Within r2SCAN+U, MnMo2O4 (R-3m) is found to have a density of 5.88 g/cc.
Within r²SCAN, Ru2ScSi2 (I4/mmm) is found to have a density of 6.43 g/cc, a cohesive energy of 6.04 eV atom⁻¹ and a N(E_F) of 0.48 per eV per atom.
Within r²SCAN, LuHg2 (P6/mmm) is found to have a density of 14.00 g/cc, a decomposition energy (negative if stable) of 15 meV atom⁻¹, a cohesive energy of 2.12 eV atom⁻¹ and a N(E_F) of 0.50 per eV per atom.
TiZnLu2O6 (R3) was studied in r²SCAN, where its density equals 7.73 g/cc and its cohesive energy equals 6.33 eV atom⁻¹.
TcLi2Br6 (C2/m) was studied in r2SCAN+rVV10, where its density equals 4.37 g/cc, its decomposition energy (negative if stable) equals 133 meV atom⁻¹, its cohesive energy equals 3.07 eV atom⁻¹ and its N(E_F) equals 0.19 per eV per atom.
ZnAg2GeS4 (I-42m) was studied in r²SCAN, where its density equals 4.67 g/cc, its decomposition energy (negative if stable) equals 30 meV atom⁻¹ and its cohesive energy equals 3.32 eV atom⁻¹. As measured, ZnAg2GeS4 (tetragonal) has a density of 4.6799 g/cm³ (calculated from X-ray cell).
Within r²SCAN, Cs2TlGdO4 (P21) is found to have a density of 6.24 g/cc, a decomposition energy (negative if stable) of 64 meV atom⁻¹ and a cohesive energy of 4.25 eV atom⁻¹.
2H-MnBaO3 (P6_3/mmc) was studied in r2SCAN+rVV10, where its density equals 5.98 g/cc, its decomposition energy (negative if stable) equals 6 meV atom⁻¹ and its cohesive energy equals 5.54 eV atom⁻¹. Measurements on MnBaO3 (β, hexagonal, P63/mmc) find a density of 6.07 g/cm³ (pycnometry).
Tl2CdC6Se2 (P6_3mc) was studied in r2SCAN+rVV10, where its density equals 5.93 g/cc, its cohesive energy equals 5.45 eV atom⁻¹ and its N(E_F) equals 0.019 per eV per atom.
KCN (R3m) was studied in r²SCAN, where its density equals 1.87 g/cc, its decomposition energy (negative if stable) equals 150 meV atom⁻¹ and its cohesive energy equals 4.77 eV atom⁻¹. Experiment gives KCN (cubic, Fm-3m) a density of 1.52 g/cm³.
Within r²SCAN, LuNbO4 (P2/c) is found to have a density of 7.80 g/cc, a decomposition energy (negative if stable) of 5 meV atom⁻¹ and a cohesive energy of 7.11 eV atom⁻¹.
Within r²SCAN, CaGe3 (I4/mmm) is found to have a density of 5.15 g/cc, a decomposition energy (negative if stable) of 164 meV atom⁻¹, a cohesive energy of 3.69 eV atom⁻¹ and a N(E_F) of 0.37 per eV per atom.